Simulation summary

amorphous HfO2 with 6.7 OH per nm², carrying the product of Mo(cht)(CO)3 → Mo(cht)(CO)2* + CO, reaction Mo(cht)(CO)2* + H2 → Mo(cht)(CO)2(H2) (which leaves the surface), 1.19 nm² cell, gas at 10 Pa / transition-state theory on ωB97M-V//r²SCAN+rVV10 (remark: not checked against measurements; a higher saddle may lie on the way; one patch of a glass that a learned potential made; the precursor's own reaction is doubtful; the reference surface relaxed to a lower form; the surface rearranged as it relaxed) / log10(net TOF / s⁻¹) at 150 °C, without competing reactions: -5.3 / log10(net TOF / s⁻¹) at 250 °C, without competing reactions: -3.5 / log10(net TOF / s⁻¹) at 350 °C, without competing reactions: -2.3 / log10(net TOF / s⁻¹) at 450 °C, without competing reactions: -1.5
disordered RuO2 on Ru(0001) with an OH density of 3.8 nm⁻² (ruthenium native-oxide model), reaction O-H* + Ru(EtCp)2 → O-Ru(EtCp)* + EtCpH (Ru(EtCp)2 = bis(ethylcyclopentadienyl)ruthenium) at a full inhibitor layer of acetylacetone (enol) (bound by Hacac + OH* → C5H7O2* + H2O; 2.5 per nm²), cell footprint 1.57 nm², gas pressure set to 10 Pa / transition-state theory on rev-vdW-DF2//r²SCAN+rVV10 (remark: not checked against measurements; its electronic state is in doubt; one patch of a glass that a learned potential made; with estimated vibrations) / log10(net TOF / s⁻¹) at 150 °C, without competing reactions: -30.9 / log10(net TOF / s⁻¹) at 250 °C, without competing reactions: -25.3 / log10(net TOF / s⁻¹) at 350 °C, without competing reactions: -21.5
bare W(110) slab, reaction MoF6 → MoF5* + F* at a full inhibitor layer of ethanol (bound by EtOH → C2H5O* + ½ H2; 6.7 per nm²), cell footprint 1.48 nm², gas pressure set to 10 Pa / transition-state theory on optB88-vdW//r²SCAN+rVV10 (remark: not checked against measurements; from a constrained structure, not a true saddle; the adsorbed precursor is ionized, so this holds only at about one per cell; the rate leaves out the wait in a deeper state, so may be far too fast; the top may be a constrained point on the way into the layer; with estimated vibrations) / Arrhenius activation energy for reaction from the adsorbed state (400 °C): 0.85 eV / lg(k/s⁻¹) for the reaction starting from the adsorbed state, 400 °C: 5.9
bare Mo(110) slab, triisobutylaluminium adsorbed on a full inhibitor layer of aniline (bound by aniline → C6H6N* + ½ H2; 2.6 per nm²), less one molecule per cell,, 1.54 nm² periodic slab model / transition-state theory on r²SCAN+rVV10 (remark: not checked against measurements; with estimated vibrations) / Arrhenius parameter Ea of molecular desorption at 250 °C: 1.78 eV / log10 of the attempt frequency for molecular desorption in s⁻¹ at 250 °C: 19.4 / log10 k_des (k_des in s⁻¹) for desorption of the intact molecule at 150 °C: -1.8 / log10 k_des (k_des in s⁻¹) for desorption of the intact molecule at 250 °C: 2.3 / log10 k_des (k_des in s⁻¹) for desorption of the intact molecule at 350 °C: 5.0
amorphous Si3N4 with 4.3 NH2 and 4.3 NH per nm², HfCl4 adsorbed on a full inhibitor layer of pinacolborane (bound by HBpin + H* → BC6H12O2* + H2; 1.7 per nm²), less one molecule per cell,, 1.16 nm² cell / transition-state theory on HSE06-D3(BJ)//r²SCAN+rVV10 (remark: not checked against measurements; one patch of a glass that a learned potential made; the slab has a lower form; with estimated vibrations) / Arrhenius parameter Ea of molecular desorption at 250 °C: 2.32 eV / log10 k_des (k_des in s⁻¹) for desorption of the intact molecule at 150 °C: -8.4 / log10 k_des (k_des in s⁻¹) for desorption of the intact molecule at 250 °C: -3.2 / log10 k_des (k_des in s⁻¹) for desorption of the intact molecule at 350 °C: 0.4
amorphous Si2N2O functionalized with NH2 at 1.7/nm², OH at 3.4/nm² and NH at 3.4/nm², reaction O-H* + Ru(EtCp)2 → O-Ru(EtCp)* + EtCpH (Ru(EtCp)2 = bis(ethylcyclopentadienyl)ruthenium) at a full inhibitor layer of (dimethylamino)trimethylsilane (bound by SiMe3(NMe2) + H* → SiC3H9* + C2H7N; 2.5 per nm²), less one molecule per cell,, 1.18 nm² periodic slab model / HSE06-D3(BJ)//r²SCAN+rVV10 (remark: not checked against measurements; its edge-sharing tetrahedra may be unusually reactive; one patch of a glass that a learned potential made; the slab has a lower form) / ETS relative to the separated reactants: 2.17 eV / surface reaction barrier starting from the adsorbed state: 2.98 eV / shift of the transition-state energy by the inhibitor, inhibited less uninhibited surface, each at its best site: 0.87 eV / final-state energy with products adsorbed, relative to reactants at infinite separation: 1.56 eV / reaction energy from the separated reactants to the separated products: 2.06 eV
bare Pt(111) slab, MoO2Cl2 adsorbed on a full inhibitor layer of butylphosphonic acid (bound by BuPO3H2 → PC4H10O3* + ½ H2; 4.8 per nm²), less one molecule per cell,, 1.67 nm² periodic slab model / transition-state theory on rev-vdW-DF2//r²SCAN+rVV10 (remark: not checked against measurements; the reference layer relaxed to a lower form; with estimated vibrations) / Arrhenius parameter Ea of molecular desorption at 400 °C: 1.38 eV / log10 k_des (k_des in s⁻¹) for desorption of the intact molecule at 250 °C: 4.1 / log10 k_des (k_des in s⁻¹) for desorption of the intact molecule at 400 °C: 7.1 / log10 k_des (k_des in s⁻¹) for desorption of the intact molecule at 550 °C: 8.9
non-crystalline SiO2 with 4.1 surface OH groups per square nanometer, reaction O-H* + Ir(MeCp)(chd) → O-Ir(MeCp)(chd·H)* (Ir(MeCp)(chd) = (1,3-cyclohexadiene)(methylcyclopentadienyl)iridium) at a full inhibitor layer of (dimethylamino)trimethylsilane (bound by SiMe3(NMe2) + H* → SiC3H9* + C2H7N; 2.8 per nm²), cell footprint 1.45 nm², gas pressure set to 10 Pa / transition-state theory on ωB97M-V//r²SCAN+rVV10 (remark: not checked against measurements; from a constrained structure, not a true saddle; one patch of a glass that a learned potential made; the final products' energy is unknown; the slab has a lower form; with estimated vibrations) / log10(net TOF / s⁻¹) at 150 °C, without competing reactions: -61.4 / log10(net TOF / s⁻¹) at 250 °C, without competing reactions: -50.0 / log10(net TOF / s⁻¹) at 350 °C, without competing reactions: -42.2
bare Rh(111), reaction Hf(NMe2)4 → C8H23HfN4* + H* (by C-H scission; Hf(NMe2)4 = tetrakis(dimethylamido)hafnium) at a full inhibitor layer of (dimethylamino)trimethylsilane (bound by SiMe3(NMe2) → SiC5H14N* + ½ H2; 2.0 per nm²), less one molecule per cell,, 0.99 nm² cell / r²SCAN+rVV10 (remark: r2SCAN+rVV10's magnetism here may be an artefact) / qB(reacting Rh, TS) from Bader charge analysis: 0.01 e / qB(reacting C, TS) from Bader charge analysis: 0.29 e / qB(reacting H, TS) from Bader charge analysis: 0.00 e
(0001) facet of hexagonal La2O3 bearing 10.0 hydroxyl (OH) groups per square nanometer, reaction HfCl4 → HfCl3* + Cl* at a full inhibitor layer of butanethiol (bound by BuSH + OH* → C4H9S* + H2O; 5.8 per nm²), 1.20 nm² periodic slab model / ωB97M-V//r²SCAN+rVV10 (remark: not checked against measurements; an unconfirmed saddle; the inhibitors move aside, over an unknown barrier; the slab has a lower form; the surface has many forms, and lower ones may exist) / ETS relative to the separated reactants: 1.52 eV / surface reaction barrier starting from the adsorbed state: 1.91 eV / shift of the transition-state energy by the inhibitor, inhibited less uninhibited surface, each at its best site: 4.79 eV
bare Ru(0001) slab, reaction Ru(tmm)(CO)3 → Ru(tmm)(CO)2* + CO* (Ru(tmm)(CO)3 = tricarbonyl(trimethylenemethane)ruthenium) at a full inhibitor layer of butyl(dimethylamino)dimethylsilane (bound by SiMe2(nBu)(NMe2) → SiC8H20N* + ½ H2; 1.9 per nm²), 1.57 nm² periodic slab model / r²SCAN+rVV10 (remark: not checked against measurements; the inhibitors move aside, over an unknown barrier) / final-state energy with products adsorbed, relative to reactants at infinite separation: -3.53 eV
non-crystalline Al2O3 with 7.2 surface OH groups per square nanometer, reaction O-[C3H9Si]* + InCp → O-In* + [C3H9Si]C5H5 (InCp = (cyclopentadienyl)indium) at a full inhibitor layer of (dimethylamino)trimethylsilane (bound by SiMe3(NMe2) + H* → SiC3H9* + C2H7N; 2.7 per nm²), 1.11 nm² periodic slab model / optB88-vdW//r²SCAN+rVV10 (remark: not checked against measurements; an unconfirmed saddle; one patch of a glass that a learned potential made; the slab has a lower form) / ETS relative to the separated reactants: 1.69 eV / surface reaction barrier starting from the adsorbed state: 2.42 eV